MnBO<sub>3</sub> (space group No. 167) by HSE06 → largest on-site spin moment 3.998 Bohr magnetons
AcMnTeO<sub>6</sub> (space group No. 149) by BEEF-vdW → largest on-site spin moment 2.293 Bohr magnetons
C<sub>8</sub>H<sub>5</sub>NiS<sub>5</sub> (space group No. 4) by PBEsol+SOC → largest on-site spin moment 0.354 Bohr magnetons, largest magnitude of the atomic orbital moment μ<sub>L</sub> 0.022 Bohr magnetons
zircon GdVO<sub>4</sub> by LDA+U+SOC → largest on-site spin moment 6.811 Bohr magnetons, largest magnitude of the atomic orbital moment μ<sub>L</sub> 0.013 Bohr magnetons